DFT results

HfCoNiSi2 in Cccm by MACE-MPA-0 (machine-learned potential) => shear modulus (Hill average) 86.79 GPa, Young's modulus (Hill average) 223.0 GPa